Simulation summary

Within r2SCAN, FeAlGe2 (R-3m) (remark: the magnetic order is undecided) is found to have a site magnetic moment (max.) of 2.49 Bohr magnetons, a magnetization of 0.31 T, a magnitude of the spin polarization at the Fermi level of 4 % and an energy of the lowest non-ferromagnetic order relative to the ferromagnetic state of 0.0 meV per magnetic atom.
TaSe (P21/m) was studied in r2SCAN+rVV10 (remark: the magnetic order is undecided), where its net magnetization equals 0.0 μB per atom.
Within r2SCAN, KNdTc2O6 (R32) (remark: 4f moments left out) is found to have a net magnetization of 0.0 μB per atom.
ScTi3Mn8 (R3m) was studied in PBEsol, where its density equals 6.95 g/cm^3, its decomposition energy (negative if stable) equals 22 meV/atom and its total DOS at the Fermi energy equals 1.22 per eV per atom.
Zn3InBi3 (P3) was studied in r2SCAN+rVV10, where its volume per atom equals 27 Å³ per atom.
Within r2SCAN+rVV10, the (10-12) surface plane of Ca5P3 (P6_3/mcm) is found to have a work function Φ of 2.9 eV.
Within r2SCAN+rVV10, MgCd3Te4 (P-43m) is found to have a density of 5.28 g/cm^3, a decomposition energy (negative if stable) of 2 meV/atom and an E_coh of 2.62 eV atom⁻¹.
BiNbReO6 (P21) was studied in HSE06, where its net magnetization equals 0.0 μB per atom.
YMn3O5 (R-3m) was studied in r2SCAN, where its bulk elastic modulus equals 146 GPa.
Within r2SCAN, GaAsSe (Pbam) is found to have a density of 4.80 g/cm^3, a decomposition energy (negative if stable) of -5 meV/atom and an E_coh of 3.24 eV atom⁻¹.
BeMnO2 (Pca2_1) was studied in PBEsol+DMFT at 600 K, paramagnetic, where its largest single-axis instantaneous local moment from dynamical mean-field theory equals 4.83 Bohr magnetons, its maximum persistent local moment μ_loc (one Cartesian component, paramagnetic DMFT) equals 4.81 Bohr magnetons and its paramagnetic DFT+DMFT gap equals 4.0 eV.
CuInSnSiN4 (P2_1/c) was studied in r2SCAN+rVV10, where its net magnetization equals 0.0 μB per atom.
Within HSE06, MgWN2 (P21/m) is found to have a calculated band gap of 0.0 eV.
Within r2SCAN+rVV10, Ag2BiXeF11 (C2/c) is found to have an enthalpy of formation of -1.5 eV atom⁻¹.
Ruddlesden-Popper Ba2SnO4 (I4/mmm) was studied in GW (G0W0@HSE06), where its calculated band gap equals 5.3 eV.
Within r2SCAN+rVV10, Sr8ON4 (F-43m) is found to have a net magnetization of 0.0 μB per atom.
Within r2SCAN+rVV10, Y3O3TeCl (P4/nmm) is found to have a G-modulus of 44 GPa and an elastic modulus of 114 GPa.
2H-SnS2 (scheme: MBD-FI, parts: layers) was studied in HSE06 without dispersion (on r2SCAN+rVV10's structures), where its HSE06 interlayer binding energy without van der Waals correction equals -2.3 meV/Å².
The (10-10) surface plane of Ba3CrS5 (P6_3/mcm) was studied in r2SCAN, where its work function Φ equals 1.9 eV.
Within r2SCAN, Au2GaSi2 (P2_1/m) (without spin polarization) is found to have a volume per atom of 19 Å³ per atom.
Within r2SCAN, TmFe4Al8 (I4/mmm) (remark: 4f moments left out) is found to have a site magnetic moment (max.) of 1.94 Bohr magnetons, a magnetization of 0.42 T, a magnitude of the spin polarization at the Fermi level of 46 % and an energy of the lowest non-ferromagnetic order relative to the ferromagnetic state of 4 meV per magnetic atom.
ScTi2Mn (C2/m) was studied in r2SCAN, where its site magnetic moment (max.) equals 3.02 Bohr magnetons, its magnetization equals 0.00 T, its magnitude of the spin polarization at the Fermi level equals 0.00 % and its energy of the lowest non-ferromagnetic order relative to the ferromagnetic state equals -5 meV per magnetic atom.
Mg8NiIn2 (Immm) was studied in r2SCAN, where its G-modulus equals 26 GPa and its elastic modulus equals 65 GPa.
Within r2SCAN, YCoC (P4_2/mmc) is found to have an energy of the lowest non-altermagnetic order relative to the lowest altermagnetic order of -144.9 meV per magnetic atom.